Simulation summary

When gaseous NiMe2(cod) (name: (1,5-cyclooctadiene)dimethylnickel) is calculated with ωB97M-V//ωB97X-D3(BJ), the Ni 3d share of the orbital emptied by vertical ionization is 88 %, the Ni 4s share of the orbital emptied by vertical ionization is 6 %, the C 2p share of the orbital emptied by vertical ionization is 6 % and the root-mean-square radius of the orbital emptied by vertical ionization is 0.9 Å.